Relaxed structures from a DFT study of interstitial O near the interface of orthorhombic Hf0.5Zr0.5O2(100) on amorphous Al2O3

They can include metastable forms and reference structures, such as a clean host or a free molecule. Learned potentials proposed many of the starting structures, and made any amorphous part.

A periodic cell (Al54Hf25O182Zr25, charge -2), relaxed in r2SCAN:
286
Lattice="11.3069 0 0 0.0483 11.343 0 0 0 24.4208" pbc="T T T"
O 6.201 1.594 0.049
O 1.378 3.402 0.133
O 8.623 6.112 0.146
O 3.622 8.172 0.115
O 7.534 8.685 0.127
O 4.489 10.773 0.098
O 4.703 4.473 0.198
O 10.097 10.063 0.392
O 9.047 2.18 0.533
O 11.137 6.436 0.495
O 1.827 10.98 0.51
Zr 6.433 11.101 0.933
Zr 4.145 6.378 1.049
Zr 1.914 1.651 1.121
Zr 8.866 4.238 1.13
Zr 11.108 8.293 1.233
Hf 5.549 3.036 1.435
Hf 1.079 5.057 1.404
Hf 9.887 0.604 1.548
Hf 7.553 7.199 1.506
Hf 3.261 9.728 1.462
O 3.794 1.821 1.77
O 8.172 10.946 1.955
O 10.653 4.051 2.065
O 1.554 8.601 2.061
O 5.93 6.148 2.219
O 9.444 7.909 2.409
O 0.422 1.127 2.482
O 7.312 3.403 2.531
O 2.798 5.63 2.512
O 5.1 10.205 2.46
O 6.069 1.213 2.681
O 3.869 7.99 2.723
O 1.636 3.386 2.757
O 8.37 5.658 2.787
O 10.57 10.266 2.87
O 0.376 6.416 3.072
O 7.096 8.532 3.088
O 2.649 10.938 3.109
O 9.4 1.751 3.22
O 4.878 3.925 3.195
Zr 4.355 0.641 3.719
Zr 8.801 9.65 3.714
Zr 11.152 2.883 3.778
Zr 2.113 7.436 3.793
Zr 6.593 5.119 3.866
Hf 7.565 1.833 4.073
Hf 3.077 4.08 4.102
Hf 9.889 6.358 4.07
Hf 5.33 8.659 4.081
Hf 0.806 10.894 4.101
O 3.169 2.017 4.597
O 0.94 8.862 4.641
O 7.719 11.116 4.613
O 10.008 4.325 4.651
O 5.457 6.617 4.686
O 0.139 1.273 5.121
O 2.414 5.819 5.11
O 9.215 8.085 5.075
O 4.682 10.393 5.099
O 6.941 3.521 5.178
O 5.804 1.301 5.366
O 1.314 3.546 5.387
O 8.101 5.815 5.372
O 3.559 8.126 5.365
O 10.352 10.365 5.44
O 8.828 2.004 5.834
O 4.356 4.288 5.816
O 11.134 6.561 5.787
O 6.637 8.86 5.766
O 2.089 11.086 5.811
Zr 1.948 1.783 6.41
Zr 8.746 4.071 6.429
Zr 4.235 6.366 6.405
Zr 10.985 8.637 6.432
Zr 6.503 10.905 6.4
Hf 0.964 5.139 6.714
Hf 7.757 7.414 6.697
Hf 3.259 9.707 6.738
Hf 9.956 0.589 6.759
Hf 5.498 2.875 6.758
O 6.083 6.224 7.239
O 3.786 1.733 7.261
O 10.582 3.989 7.291
O 1.539 8.585 7.273
O 8.284 10.823 7.345
O 0.439 1.109 7.727
O 2.738 5.657 7.692
O 9.5 7.928 7.737
O 7.263 3.417 7.785
O 5.043 10.217 7.756
O 1.603 3.39 8.034
O 8.444 5.659 7.993
O 3.922 7.961 7.98
O 10.617 10.194 8.048
O 6.14 1.178 8.068
O 0.379 6.307 8.409
O 7.112 8.502 8.375
O 9.388 1.79 8.487
O 4.9 3.988 8.479
O 2.665 10.824 8.455
Zr 6.628 5.154 9.037
Zr 2.123 7.386 8.988
Zr 4.394 0.58 9.076
Zr 11.113 2.852 9.073
Zr 8.701 9.719 9.204
Hf 9.896 6.407 9.322
Hf 0.805 10.832 9.287
Hf 3.097 3.992 9.358
Hf 5.386 8.588 9.423
Hf 7.613 1.86 9.478
O 5.397 6.559 9.828
O 3.177 1.969 9.895
O 0.955 8.836 9.904
O 10.149 4.41 10.002
O 7.736 11.271 10.037
O 2.405 5.705 10.222
O 0.198 1.193 10.31
O 6.955 3.575 10.433
O 9.362 8.099 10.386
O 4.722 10.33 10.391
O 8.094 5.883 10.551
O 3.451 7.983 10.586
O 10.285 10.454 10.645
O 1.326 3.444 10.699
O 5.675 1.304 10.82
O 7.052 9.007 10.802
O 11.145 6.648 11.131
O 2.128 10.945 11.137
O 8.96 2.126 11.161
O 4.346 4.257 11.18
Zr 1.913 1.561 11.564
Zr 4.111 6.254 11.65
Zr 11.064 8.789 11.639
Zr 8.688 4.223 11.712
Hf 0.794 5.076 11.773
Zr 6.424 10.797 11.906
Hf 7.9 7.458 11.95
Hf 3.306 9.459 12.014
Hf 9.998 0.646 12.193
Hf 5.463 2.845 12.189
O 6.011 6.703 12.311
O 5.199 9.11 12.402
O 3.507 2.015 12.714
O 10.54 4.154 12.673
O 2.295 5.823 12.742
O 8.469 10.715 12.727
O 1.509 8.472 12.78
O 0.394 1.658 12.938
O 7.102 3.818 13.002
O 8.559 5.864 13.149
O 9.682 8.17 13.108
O 11.198 10.387 13.085
O 6.698 1.441 13.253
O 3.817 7.459 13.456
Al 5.596 7.832 13.789
O 7.355 8.376 13.757
O 2.95 10.348 13.843
O 5.473 10.874 13.763
O 9.403 2.05 13.876
Al 10.974 2.991 13.983
O 1.42 3.744 14.135
O 4.442 3.839 14.132
Al 2.101 7.101 14.062
Al 8.666 9.569 14.111
Al 7.756 2.658 14.242
Al 2.982 2.824 14.232
Al 1.255 9.888 14.183
O 0.299 6.377 14.509
Al 7.673 5.689 14.677
Al 10.111 7.314 14.677
O 5.955 6.16 14.803
Al 6.407 0.447 14.866
Al 4.327 10.24 15.039
Al 4.491 5.236 15.165
O 1.653 8.419 15.278
O 7.863 10.671 15.304
O 8.042 4.12 15.382
Al 0.947 4.955 15.435
O 2.754 5.819 15.4
O 5.238 8.654 15.392
O 10.03 9.022 15.395
O 2.637 1.747 15.47
O 6.972 1.907 15.628
O 10.758 3.91 15.615
O 0.776 10.932 15.615
O 8.859 6.61 15.729
O 5.15 0.114 16.101
Al 1.833 0.706 16.526
O 3.175 10.143 16.511
Al 9.296 4.019 16.618
Al 11.005 9.94 16.566
O 4.477 4.904 16.928
Al 6.091 8.201 16.904
Al 2.264 8.712 16.911
Al 8.212 10.366 16.987
O 1.179 5.22 17.244
Al 7.315 2.013 17.291
O 9.077 2.37 17.297
O 7.832 8.68 17.299
Al 2.938 5.698 17.424
O 6.608 6.524 17.431
O 9.847 10.92 17.464
Al 8.521 6.915 17.622
Al 4.379 11.044 17.593
O 0.566 1.351 17.692
O 3.103 7.428 17.747
O 0.74 9.178 17.795
O 7.354 0.325 17.879
Al 5.951 4.901 17.908
O 5.279 9.388 17.908
O 2.871 0.695 17.996
O 8.892 5.102 17.974
Al 10.195 1.256 18.091
O 6.438 3.226 18.107
O 10.319 7.151 18.245
Al 0.22 5.862 18.586
O 5.073 0.167 19.161
Al 1.652 1.113 19.207
O 3.118 5.372 19.268
Al 0.051 8.348 19.285
O 1.216 7.008 19.483
Al 6.942 0.066 19.571
Al 4.992 9.279 19.611
O 10.192 2.051 19.729
O 1.645 2.872 19.739
O 10.816 4.724 19.731
O 5.845 5.008 19.674
O 7.967 6.849 19.724
Al 3.064 7.271 19.734
O 3.201 9.24 19.83
Al 9.01 5.155 19.92
O 4.961 7.532 19.903
O 0.542 11.194 19.994
O 9.843 8.909 20.132
O 8.725 0.125 20.213
Al 3.045 3.901 20.206
O 4.431 2.833 20.258
Al 6.276 3.383 20.319
O 8.143 3.686 20.3
Al 6.291 6.52 20.341
O 6.798 1.627 20.398
Al 0.039 3.193 20.384
O 6.464 9.937 20.39
Al 4.433 1.091 20.497
O 2.74 0.591 20.606
Al 8.598 1.951 20.647
Al 10.262 10.593 20.683
Al 2.05 10.258 20.764
O 0.83 8.943 20.977
Al 8.91 7.704 21.129
O 9.322 5.995 21.544
O 3.038 7.173 21.809
O 2.514 4.287 21.916
O 5.023 0.291 21.997
O 0.186 2.748 22.097
O 6.427 6.281 22.075
O 7.772 8.703 22.074
Al 6.345 10.277 22.127
O 6.174 3.553 22.192
O 8.711 2.077 22.422
O 0.473 6.337 22.425
Al 0.291 8.101 22.409
O 2.795 10.084 22.428
O 10.328 10.546 22.433
Al 2.135 5.892 22.632
O 5.312 8.892 22.594
Al 3.606 8.542 22.807
Al 1.774 2.966 22.883
O 9.889 7.972 22.909
Al 3.639 0.134 23.114
Al 6.61 7.777 23.131
Al 7.188 2.51 23.274
Al 10.059 5.995 23.275
O 2.735 1.605 23.383
Al 10.17 2.46 23.433
Al 6.044 4.985 23.363
Al 8.87 9.571 23.42
O 7.454 10.866 23.4
O 10.04 4.222 23.758
O 0.835 8.916 23.839
Al 0.27 10.661 23.83
O 11.161 1.083 24.218
O 5.924 6.676 24.333
O 7.122 3.942 24.397
O 2.425 5.825 24.362

A periodic cell (Al54Hf25O182Zr25, charge -2), relaxed in r2SCAN:
286
Lattice="11.3069 0 0 0.0483 11.343 0 0 0 24.4208" pbc="T T T"
O 7.108 3.964 0.033
O 6.187 1.599 0.081
O 8.621 6.109 0.149
O 3.611 8.18 0.111
O 7.53 8.676 0.097
O 4.478 10.775 0.08
O 1.38 3.402 0.153
O 4.688 4.48 0.216
O 10.08 10.063 0.385
O 8.965 2.17 0.483
O 11.127 6.44 0.492
O 1.806 10.986 0.511
Zr 6.413 11.113 0.951
Zr 1.918 1.65 1.142
Zr 4.14 6.391 1.058
Zr 8.861 4.248 1.154
Zr 11.104 8.298 1.238
Hf 1.079 5.066 1.417
Hf 5.54 3.047 1.466
Hf 7.55 7.21 1.502
Hf 3.251 9.743 1.461
Hf 9.874 0.617 1.554
O 3.794 1.833 1.777
O 8.164 10.957 1.943
O 10.656 4.037 2.051
O 1.549 8.614 2.058
O 5.933 6.162 2.216
O 9.443 7.919 2.408
O 0.419 1.143 2.488
O 2.798 5.643 2.518
O 5.094 10.219 2.452
O 7.315 3.412 2.555
O 6.069 1.224 2.705
O 3.863 8.002 2.714
O 1.636 3.408 2.778
O 8.374 5.674 2.786
O 10.562 10.29 2.867
O 0.372 6.433 3.061
O 7.093 8.552 3.063
O 2.654 10.956 3.106
O 9.4 1.775 3.201
O 4.882 3.948 3.212
Zr 8.798 9.66 3.718
Zr 4.372 0.635 3.754
Zr 11.149 2.915 3.794
Zr 2.118 7.445 3.796
Zr 6.597 5.137 3.876
Hf 7.575 1.844 4.101
Hf 3.084 4.102 4.126
Hf 9.887 6.396 4.079
Hf 5.331 8.66 4.076
Hf 0.808 10.914 4.105
O 3.203 2.043 4.603
O 0.953 8.876 4.636
O 7.755 11.121 4.62
O 10.018 4.376 4.65
O 5.427 6.614 4.678
O 0.175 1.31 5.12
O 2.42 5.843 5.117
O 9.228 8.123 5.089
O 4.7 10.384 5.099
O 6.952 3.541 5.185
O 5.853 1.26 5.382
O 1.324 3.578 5.397
O 8.088 5.871 5.37
O 3.557 8.146 5.37
O 10.415 10.402 5.455
O 6.651 8.834 5.717
O 8.896 2.077 5.806
O 11.145 6.595 5.778
O 2.096 11.107 5.811
O 4.355 4.298 5.853
Zr 1.979 1.825 6.419
Zr 4.226 6.396 6.417
Zr 11.026 8.652 6.429
Zr 8.759 4.133 6.453
Zr 6.574 10.834 6.463
Hf 10.038 0.688 6.731
Hf 5.522 2.843 6.733
Hf 0.969 5.174 6.743
Hf 3.261 9.738 6.738
Hf 7.765 7.433 6.751
O 3.807 1.626 7.221
O 10.611 4.016 7.311
O 6.068 6.28 7.265
O 1.57 8.601 7.29
O 8.41 10.97 7.274
O 0.511 1.144 7.748
O 2.724 5.716 7.7
O 9.494 8.014 7.749
O 7.285 3.446 7.774
O 5.001 10.28 7.759
O 6.199 1.145 8.042
O 8.476 5.713 7.964
O 3.975 7.99 8.002
O 10.693 10.234 8.044
O 1.68 3.442 8.055
O 7.133 8.959 8.212
O 0.365 6.388 8.389
O 9.442 1.843 8.496
O 4.907 3.675 8.487
O 2.684 10.806 8.507
Zr 4.399 0.641 9.041
Zr 2.18 7.397 9.011
Zr 11.21 2.872 9.079
Zr 6.465 5.182 9.092
Zr 8.867 9.805 9.064
Hf 9.885 6.411 9.339
Hf 0.861 10.81 9.342
Hf 7.62 1.929 9.411
Hf 5.46 8.698 9.379
Hf 3.182 4.088 9.451
O 4.536 5.727 9.696
O 6.543 7.085 9.809
O 3.171 1.948 9.932
O 0.954 8.806 9.939
O 7.752 11.273 9.975
O 10.316 4.41 10.067
O 0.195 1.179 10.34
O 2.143 5.756 10.293
O 9.216 8.14 10.342
O 6.964 3.616 10.41
O 4.725 10.39 10.507
O 8.286 5.713 10.565
O 3.604 8.041 10.642
O 5.727 1.395 10.739
O 10.293 10.443 10.65
O 1.352 3.426 10.754
O 6.801 9.094 11.047
O 8.904 2.053 11.178
O 11.027 6.681 11.195
O 2.102 10.905 11.209
O 4.112 4.084 11.443
Zr 1.911 1.562 11.568
Zr 3.917 6.187 11.649
Zr 8.646 4.127 11.73
Hf 7.645 7.33 11.704
Zr 10.994 8.751 11.662
Zr 6.528 10.961 11.702
Hf 0.691 5.072 11.762
Hf 3.378 9.527 12.099
Hf 10.025 0.625 12.179
Hf 5.301 2.715 12.293
O 5.748 6.781 12.267
O 10.461 4.146 12.74
O 8.434 10.751 12.732
O 2.195 5.889 12.778
O 1.46 8.533 12.793
O 3.42 1.863 12.864
O 0.383 1.653 12.96
O 7.077 3.383 13.015
O 8.239 5.74 13.069
O 11.102 10.384 13.125
O 9.668 8.115 13.163
O 5.151 9.796 13.196
O 6.07 0.932 13.272
O 3.738 7.692 13.451
O 7.311 8.225 13.69
Al 5.568 7.787 13.846
O 9.418 1.999 13.945
O 2.837 10.436 13.893
Al 10.976 2.978 14
Al 8.593 9.457 14
O 1.383 3.779 14.1
Al 2.031 7.164 14.062
O 4.402 3.76 14.209
Al 1.174 9.92 14.18
Al 2.904 2.82 14.276
Al 7.899 2.729 14.401
O 0.266 6.38 14.559
Al 7.636 5.767 14.709
O 5.881 6.091 14.767
Al 10.132 7.37 14.75
Al 6.39 0.313 14.87
Al 4.202 9.952 14.973
Al 4.443 5.175 15.206
O 1.528 8.44 15.302
O 7.735 10.492 15.251
O 8.029 4.166 15.435
Al 0.933 4.958 15.44
O 2.74 5.843 15.396
O 7.001 1.786 15.533
O 5.26 8.52 15.472
O 9.969 9.05 15.454
O 10.751 3.888 15.642
O 0.747 10.968 15.644
O 2.513 1.959 15.652
O 8.857 6.615 15.738
O 5.058 11.301 15.829
Al 1.681 0.818 16.543
O 3.217 9.93 16.502
Al 10.998 9.942 16.585
Al 9.309 4.013 16.666
Al 2.189 8.639 16.942
Al 8.228 10.276 16.931
O 4.434 4.886 16.964
Al 6.094 8.144 16.98
Al 7.304 1.964 17.225
O 9.049 2.341 17.287
O 1.16 5.205 17.257
O 6.613 6.459 17.43
O 7.828 8.626 17.356
O 9.815 10.913 17.449
Al 2.909 5.667 17.464
Al 4.327 10.967 17.495
O 0.485 1.397 17.749
Al 8.524 6.885 17.665
O 7.31 0.262 17.761
O 3.061 7.387 17.787
O 0.704 9.169 17.827
O 2.757 0.531 17.931
O 6.419 3.201 17.939
Al 5.928 4.851 17.909
O 5.304 9.392 17.927
O 8.921 5.084 18.009
Al 10.123 1.224 18.154
O 10.312 7.135 18.26
Al 0.201 5.84 18.607
O 5.055 0.283 19
Al 1.625 1.073 19.201
O 3.093 5.344 19.303
Al 11.335 8.329 19.308
Al 6.887 0.074 19.471
O 1.189 6.985 19.509
Al 4.973 9.207 19.615
O 5.846 4.942 19.676
O 7.957 6.818 19.727
O 10.162 2.067 19.757
O 1.647 2.836 19.751
O 10.815 4.707 19.765
Al 3.034 7.234 19.765
O 3.199 9.198 19.85
O 4.962 7.47 19.877
Al 9.007 5.131 19.954
O 0.513 11.186 20.002
O 8.712 0.13 20.099
O 9.817 8.899 20.133
Al 3.028 3.877 20.239
O 6.776 1.618 20.349
O 4.424 2.828 20.313
O 8.106 3.679 20.314
Al 6.287 6.463 20.343
Al 4.434 1.071 20.438
Al 0.042 3.173 20.401
Al 6.254 3.369 20.449
O 6.389 9.99 20.355
O 2.748 0.551 20.547
Al 8.566 1.942 20.638
Al 10.224 10.589 20.671
Al 2.039 10.238 20.759
O 0.812 8.933 20.976
Al 8.894 7.696 21.143
O 9.303 5.984 21.56
O 3.025 7.167 21.808
O 2.495 4.287 21.933
O 4.999 0.291 21.96
O 7.733 8.713 22.035
O 0.188 2.739 22.11
O 6.41 6.254 22.077
Al 6.32 10.288 22.107
O 6.206 3.517 22.268
O 8.714 2.054 22.402
O 0.456 6.338 22.429
Al 0.266 8.099 22.411
O 2.775 10.089 22.422
O 10.289 10.562 22.421
Al 2.117 5.893 22.646
O 5.288 8.887 22.558
Al 3.585 8.548 22.807
Al 1.766 2.968 22.907
O 9.859 7.98 22.885
Al 3.633 0.14 23.098
Al 6.588 7.779 23.115
Al 10.048 5.987 23.29
O 2.721 1.599 23.376
Al 7.268 2.496 23.385
Al 10.161 2.454 23.423
Al 6.036 4.978 23.401
Al 8.843 9.582 23.415
O 7.428 10.87 23.384
O 10.022 4.212 23.76
O 0.813 8.924 23.829
Al 0.245 10.668 23.83
O 11.131 1.091 24.229
O 5.912 6.684 24.328
O 2.414 5.836 24.37

A periodic cell (Al54Hf25O182Zr25), relaxed in r2SCAN:
286
Lattice="11.3069 0 0 0.0483 11.343 0 0 0 24.4208" pbc="T T T"
O 7.113 3.964 0.032
O 6.201 1.595 0.082
O 3.619 8.185 0.104
O 7.511 8.706 0.113
O 4.492 10.772 0.087
O 1.395 3.411 0.162
O 4.693 4.482 0.212
O 8.62 6.126 0.151
O 10.079 10.085 0.376
O 8.985 2.178 0.488
O 11.13 6.455 0.506
O 1.819 10.989 0.513
Zr 6.426 11.098 0.938
Zr 4.142 6.39 1.046
Zr 1.915 1.651 1.135
Zr 8.865 4.256 1.141
Zr 11.1 8.323 1.226
Hf 1.076 5.072 1.41
Hf 9.875 0.621 1.54
Hf 5.541 3.044 1.45
Hf 7.545 7.218 1.496
Hf 3.255 9.735 1.455
O 3.792 1.819 1.793
O 8.17 10.951 1.96
O 10.655 4.039 2.059
O 1.551 8.602 2.056
O 5.93 6.163 2.216
O 9.44 7.923 2.408
O 0.416 1.136 2.486
O 7.311 3.41 2.545
O 2.797 5.64 2.517
O 5.093 10.214 2.465
O 6.068 1.216 2.697
O 3.87 8 2.722
O 1.636 3.396 2.774
O 8.371 5.673 2.785
O 10.576 10.271 2.852
O 0.374 6.411 3.088
O 7.095 8.539 3.1
O 2.648 10.942 3.115
O 9.395 1.765 3.207
O 4.875 3.938 3.21
Zr 4.356 0.642 3.72
Zr 8.804 9.66 3.704
Zr 11.148 2.896 3.775
Zr 2.118 7.434 3.782
Zr 6.593 5.13 3.857
Hf 7.562 1.844 4.067
Hf 3.072 4.089 4.107
Hf 9.88 6.375 4.064
Hf 5.329 8.66 4.084
Hf 0.808 10.895 4.088
O 3.178 2.023 4.617
O 10.01 4.346 4.65
O 0.942 8.861 4.636
O 7.717 11.116 4.621
O 5.439 6.616 4.687
O 0.15 1.276 5.121
O 2.409 5.827 5.117
O 9.213 8.1 5.086
O 4.691 10.395 5.121
O 6.936 3.529 5.163
O 5.807 1.306 5.376
O 1.307 3.551 5.392
O 8.093 5.835 5.374
O 3.556 8.132 5.371
O 10.364 10.372 5.427
O 8.849 2.022 5.819
O 4.346 4.294 5.847
O 11.122 6.574 5.805
O 6.624 8.851 5.8
O 2.09 11.077 5.829
Zr 1.95 1.781 6.395
Zr 8.739 4.089 6.413
Zr 4.237 6.373 6.404
Zr 11.008 8.637 6.405
Zr 6.516 10.904 6.395
Hf 9.986 0.612 6.717
Hf 5.497 2.878 6.741
Hf 0.946 5.148 6.701
Hf 7.77 7.42 6.712
Hf 3.267 9.698 6.742
O 6.088 6.25 7.245
O 3.783 1.735 7.295
O 10.571 3.997 7.301
O 1.544 8.574 7.281
O 8.322 10.832 7.317
O 0.462 1.093 7.735
O 7.248 3.418 7.721
O 2.73 5.636 7.69
O 9.532 7.946 7.763
O 5.057 10.208 7.805
O 6.144 1.161 8.047
O 1.575 3.376 8.009
O 8.457 5.675 8.002
O 3.91 7.956 7.994
O 10.651 10.198 8.038
O 7.173 8.522 8.436
O 9.416 1.776 8.467
O 0.398 6.281 8.456
O 2.699 10.787 8.502
O 4.908 3.98 8.552
Zr 6.63 5.18 9.047
Zr 2.133 7.39 9.009
Zr 4.395 0.591 9.066
Zr 11.1 2.863 9.063
Zr 8.846 9.703 9.102
Hf 3.046 4.006 9.26
Hf 0.832 10.826 9.296
Hf 7.634 1.845 9.395
Hf 9.899 6.387 9.358
Hf 5.402 8.609 9.401
O 5.387 6.605 9.815
O 3.117 1.926 9.868
O 0.946 8.812 9.908
O 10.108 4.383 10.021
O 7.73 11.19 9.975
O 7.207 3.594 10.247
O 2.566 5.741 10.22
O 0.199 1.191 10.316
O 9.341 8.108 10.419
O 4.768 10.359 10.536
O 8.074 5.915 10.566
O 10.32 10.435 10.643
O 1.313 3.503 10.697
O 3.525 8.126 10.664
O 5.748 1.394 10.773
O 6.866 8.947 10.967
O 8.937 2 11.174
O 11.172 6.607 11.187
O 2.11 10.918 11.203
O 4.018 3.829 11.256
Zr 1.901 1.565 11.527
O 5.236 4.603 11.582
Zr 8.63 4.156 11.666
Zr 4.103 6.386 11.668
Zr 11.09 8.757 11.656
Zr 6.557 10.874 11.707
Hf 0.794 5.032 11.917
Hf 7.903 7.442 11.976
Hf 3.404 9.582 12.136
Hf 10.04 0.615 12.181
O 5.919 7.005 12.32
Hf 5.327 2.63 12.422
O 10.457 4.11 12.698
O 2.363 5.926 12.732
O 8.462 10.689 12.725
O 1.527 8.539 12.803
O 0.414 1.644 12.935
O 3.384 1.821 12.879
O 7.183 3.299 12.986
O 8.295 5.713 13.108
O 9.703 8.077 13.134
O 11.129 10.348 13.136
O 5.222 9.787 13.211
O 6.104 0.878 13.276
O 3.819 7.713 13.444
O 1.381 3.866 13.912
Al 5.651 7.857 13.898
O 7.422 8.276 13.865
O 2.876 10.443 13.932
O 9.484 1.92 13.969
Al 10.992 2.957 13.979
Al 2.112 7.158 14.058
Al 8.711 9.518 14.096
Al 2.853 2.838 14.236
O 4.399 3.707 14.199
Al 1.205 9.913 14.217
Al 7.989 2.701 14.402
O 0.323 6.358 14.473
Al 10.188 7.344 14.746
Al 7.683 5.727 14.762
O 5.923 6.061 14.753
Al 6.424 0.314 14.901
Al 4.217 9.956 15.036
Al 4.48 5.147 15.192
O 1.593 8.417 15.306
O 7.805 10.547 15.289
O 8.123 4.13 15.444
Al 0.982 4.95 15.416
O 2.772 5.808 15.351
O 10.055 9.04 15.411
O 7.013 1.815 15.518
O 5.272 8.525 15.511
O 2.255 2.154 15.639
O 10.826 3.856 15.616
O 8.924 6.599 15.742
O 0.773 10.973 15.656
O 5.063 11.333 15.836
Al 1.612 0.901 16.558
O 3.24 9.938 16.55
Al 11.017 9.956 16.605
Al 9.397 3.962 16.696
O 4.453 4.876 16.949
Al 6.114 8.141 17.02
Al 2.218 8.637 16.964
Al 8.213 10.287 16.985
Al 7.332 1.988 17.214
O 1.181 5.24 17.23
O 9.079 2.31 17.332
O 7.854 8.615 17.345
O 6.651 6.443 17.414
Al 2.939 5.662 17.477
O 9.811 10.873 17.462
Al 4.328 11.008 17.517
O 7.284 0.286 17.749
Al 8.566 6.878 17.667
O 0.429 1.36 17.802
O 3.116 7.384 17.772
O 0.732 9.179 17.829
O 2.773 0.637 17.881
O 6.438 3.207 17.942
Al 5.94 4.852 17.913
O 5.353 9.43 17.938
O 8.999 5.078 18.002
Al 10.071 1.152 18.299
O 10.338 7.162 18.255
Al 0.228 5.866 18.596
O 5.054 0.302 19.025
Al 1.627 1.1 19.199
O 3.12 5.356 19.301
Al 0.047 8.345 19.312
Al 6.887 0.12 19.461
O 1.228 7.013 19.486
Al 5.011 9.238 19.625
O 1.677 2.862 19.748
O 5.848 4.953 19.675
O 7.985 6.817 19.717
O 10.204 2.152 19.812
O 10.862 4.763 19.79
Al 3.069 7.251 19.761
O 3.228 9.218 19.845
O 8.819 0.21 19.944
O 5.003 7.495 19.867
Al 9.046 5.15 19.96
O 0.525 11.193 20.002
O 9.826 8.914 20.138
Al 3.06 3.892 20.242
O 4.449 2.836 20.318
O 8.112 3.721 20.317
Al 6.312 6.467 20.341
O 6.826 1.631 20.372
Al 0.094 3.233 20.429
O 6.442 10.029 20.359
O 2.747 0.561 20.533
Al 4.424 1.087 20.457
Al 6.27 3.382 20.452
Al 8.606 2.006 20.641
Al 10.249 10.598 20.665
Al 2.053 10.248 20.755
O 0.824 8.944 20.977
Al 8.906 7.707 21.145
O 9.315 6.001 21.571
O 3.043 7.179 21.799
O 2.526 4.304 21.935
O 5 0.304 21.967
O 7.744 8.715 22.044
O 0.224 2.775 22.133
O 6.42 6.263 22.077
Al 6.323 10.311 22.109
O 6.217 3.522 22.269
O 8.736 2.068 22.406
O 0.469 6.353 22.435
Al 0.276 8.111 22.412
O 2.782 10.104 22.422
O 10.278 10.582 22.413
O 5.296 8.904 22.544
Al 2.131 5.909 22.638
Al 3.594 8.56 22.799
Al 1.803 2.991 22.918
O 9.871 7.996 22.901
Al 3.64 0.145 23.112
Al 6.588 7.789 23.11
Al 10.057 6.005 23.293
O 2.742 1.612 23.39
Al 7.275 2.496 23.376
Al 10.187 2.473 23.421
Al 6.047 4.983 23.394
Al 8.848 9.592 23.408
O 7.44 10.887 23.378
O 10.034 4.23 23.77
O 0.817 8.944 23.828
Al 0.25 10.684 23.817
O 11.151 1.101 24.227
O 5.917 6.691 24.328
O 2.417 5.843 24.368
